Simulation summary

## O-vacancy defect in a sandwich of Pt(111), amorphous ZrO2 and Pt(111), 2.1 Å from the electrode's outer plane at interface 2, at a site bonded to 1 Pt + 3 Zr, 9.9×10¹³ per cm²
HSE06 hybrid DFT results
remark: one site in one model; run without spin
Bader electron transfer from the defect to the electrode: 0.98

## substitutional N at the O site in low-density amorphous InGaZnO4 (ρ = 5.24 g/cm³), at an O site originally bonded to Ga at 1.91 Å, Zn at 1.95 Å, In at 2.17 Å, Fermi level at the conduction band minimum, against ½N2 and ½O2
HSE06 hybrid DFT results
remark: a learned potential made the glass; not checked against measurements, and a related check on crystals missed; one site in one model
energy of formation for charge state +1: 6.25 eV
energy of formation for charge state -1: 3.31 eV

## 6-layer stack of BN in Ab Bc Ab Bc Ab Bc stacking, sites lettered from the bottom, anions in capitals
r2SCAN+rVV10 results
remark: not checked against measurements
electrostatic potential offset of layer 5 relative to layer 4 (averaged over each layer's atoms, layers labelled from the bottom): -118.8 mV
charge transfer (CT) in electrons from lower layer 4 to upper layer 5: 3.29 ×10¹² cm⁻²
electrostatic potential offset of layer 6 relative to layer 5 (averaged over each layer's atoms, layers labelled from the bottom): 90.3 mV
charge transfer (CT) in electrons from lower layer 5 to upper layer 6: -2.99 ×10¹² cm⁻²

## two-atom system of uncharged Na and Si in free space, lowest electronic state found, head-on collision, by centre-of-mass energy
scalar-relativistic CCSD(T) results
remark: not checked against measurements
closest-approach distance at 1 eV: 1.908 Å
closest-approach distance at 3 eV: 1.728 Å
closest-approach distance at 10 eV: 1.392 Å
closest-approach distance at 30 eV: 1.061 Å
closest-approach distance at 100 eV: 0.789 Å
closest-approach distance at 300 eV: 0.581 Å

## the gas-phase ion-pair formation e⁻ + GeH2(OH)2 → GeH2(OH)⁺ + OH⁻ + e⁻
PBE0-D3(BJ)//ωB97X-D3(BJ) results
remark: not checked against measurements
Eth (thermochemical, 0 K): 10.27 eV

## amorphous phase of GeS2, reaction Ge-S + HF → Ge-F + H-S of one molecule with one Ge-S bond, lowest found in a search over such bonds
r2SCAN on r2SCAN+rVV10 geometries results
remark: the same calculation in r2SCAN+rVV10 missed its lab check on reaction energies; a learned potential made the glass; the attacked bond doesn't fully break
ΔrE relative to the infinitely separated molecule and glass, negative if exoergic: -0.71 eV

## bare (0001) β-Si3N4, N atom (in C4H11NSi; bonded to 2 C and Si, and to Si of the surface) of reacted SiMe3(NMe2) (split into C4H11NSi (on N and Si), H (on N) and CH3 (on Si)), coverage 0.67 per nm²
HSE06 ΔSCF on r2SCAN+rVV10 geometries results
remark: its lab check passed, but had no case like this; the surface is metastable, as it has a lower form; other products may be lower
nitrogen 1s ionisation energy referred to the adsorbate-free surface's vacuum level after calibration against a single measured line: 406.60 eV
EB(N 1s) − EB(substrate N 1s): 3.94 eV

## bare Co(0001), MoCl5 adsorbed, 0.84 nm² cell, gas at 10 Pa
transition-state theory on r2SCAN+rVV10 results
remark: the adsorbed molecule has a nearly broken bond
log10(equilibrium coverage) of the molecularly adsorbed species at 250 °C, as a fraction of sites and with reactions neglected: 0.0

## 2×1-reconstructed Si0.5Ge0.5(100) surface, one Cl per dimer atom, etch step (*Si)SiCl3 → *SiCl + SiCl2(g) (SiCl2 leaving; once the site has reacted with 2 HCl), 1.22 nm² cell
ωB97M-V//r2SCAN+rVV10 results
remark: not checked against measurements; includes the strain of a crowded layer; one random arrangement of the alloy
surface reaction energy before product desorption: 1.09 eV

## monoclinic HfO2 (P21/c, #14), baddeleyite structure, axes a < b < c, β = 100°, in tension along [10-1], other stresses relaxed
r2SCAN meta-GGA results
lowest vibrational frequency of a small supercell strained 10% in tension (rigid translations removed, imaginary shown as negative): 2.44 THz

## two-atom system of uncharged Pd and In in free space, lowest electronic state found, classical scattering by the repulsive part of the potential, by centre-of-mass energy
scalar-relativistic ωB97M-V results
remark: not checked against measurements
cross section for momentum transfer at an energy of 100 eV: 5.33 Å²
cross section for momentum transfer at an energy of 300 eV: 3.43 Å²
cross section for momentum transfer at an energy of 1000 eV: 1.91 Å²
cross section for momentum transfer at an energy of 3000 eV: 1.05 Å²

## bare TiN(100), tetrakis(dimethylamido)hafnium adsorbed on a full inhibitor layer of acetylacetone (enol) (bound by Hacac → C5H7O2* + ½ H2; 3.4 per nm²), less one molecule per cell,, 1.78 nm² cell
transition-state theory on r2SCAN+rVV10 results
remark: not checked against measurements; with estimated vibrations
Arrhenius parameter Ea of molecular desorption at 250 °C: 0.69 eV
lg(A/s⁻¹) for desorption of the undissociated molecule, T = 250 °C: 19.1
log10 of the first-order rate constant for molecular desorption in s⁻¹ at 150 °C: 10.9
log10 of the first-order rate constant for molecular desorption in s⁻¹ at 250 °C: 12.5

## amorphous phase of Si2N2O, reaction Si-N + HF → Si-F + H-N of one molecule with one Si-N bond, at one 1.75 Å bond picked as typical, with the attacked Si bonded to 2 O and 2 N, and the leaving N to 3 Si at angles of 131° and 132° to the bond
transition-state theory on r2SCAN+rVV10 results
remark: not checked against measurements; a learned potential made the glass; may be several orders of magnitude too high; rough, as the saddle's unstable mode wasn't resolved; no tunnelling or back reaction
intrinsic rate constant at 25 °C with the molecule in place at the bond (log10 of the value in s⁻¹): -14.7
decadic logarithm of the rate in s⁻¹, normalised per bond, with the dissolved molecules in equilibrium with 1 bar of gas at 25 °C: -15.9

## wurtzite ZnO with 50% Be on the cation sublattice, stress-free, one quasi-random Zn24Be24O48 cell, single domain
r2SCAN meta-GGA results
remark: not checked against measurements
elastic stiffness C11: 266 GPa
elastic stiffness C12: 128 GPa
elastic stiffness C13: 116 GPa
elastic stiffness C33: 266 GPa
elastic stiffness C44: 69 GPa

## clean W(110) surface, reaction [C2H5O]* + MoCl5 → Cl* + [C2H5O]MoCl4* at a full inhibitor layer of ethanol (bound by EtOH → C2H5O* + ½ H2; 6.7 per nm²), less one molecule per cell,, 1.48 nm² cell
optB88-vdW//r2SCAN+rVV10 results
remark: not checked against measurements; the reference layer relaxed to a lower form
ΔE_rxn (separated reactants → adsorbed products): -2.87 eV

## Ge–Ge bond scission in the Ge model cluster GeH(OH)2–GeH3 by F⁻(aq), 3 further explicit waters, etchant at 1 mol/L, an alternative to the lowest path found, associative path
r2SCAN-D4/SMD//B3LYP-D4 results
remark: this method missed its lab check; ωB97M-V's barriers for Ge and SiGe are far above those from measured etch rates
overall free-energy barrier ΔG‡ (25 °C, largest climb from the reactants or any earlier minimum): 104.6 kJ mol⁻¹